bare Si(100)-p(2×2) with asymmetric dimers, reaction SiH(NMe2)3 → SiH(NMe2)2* + NMe2* (dissociative adsorption), 1.18 nm² surface cell
functional: transition-state theory on r2SCAN+rVV10
remark: this method missed its lab check on barriers
log10 of the rate constant (s⁻¹) for reaction from the adsorbed state at 100 °C: 6.3
log10 of the rate constant (s⁻¹) for reaction from the adsorbed state at 200 °C: 7.7
log10 of the rate constant (s⁻¹) for reaction from the adsorbed state at 300 °C: 8.7
log10 of the rate constant (s⁻¹) for reaction from the adsorbed state at 400 °C: 9.3

clean InN(11-20) surface, reaction Ga(CH3)3(g) → Ga(CH3)2* + CH3* (dissociative adsorption; Ga(CH3)2 goes to the N atom and CH3 to the In atom) at two bonded surface atoms (bare In and bare N), surface cell area 1.40 nm²
functional: transition-state theory on HSE06-D3(BJ)//r2SCAN+rVV10
remark: r2SCAN+rVV10 missed its lab check on barriers; a barrierless path may exist
log10 of the rate constant in s⁻¹ from the adsorbed state at 400 °C: 12.1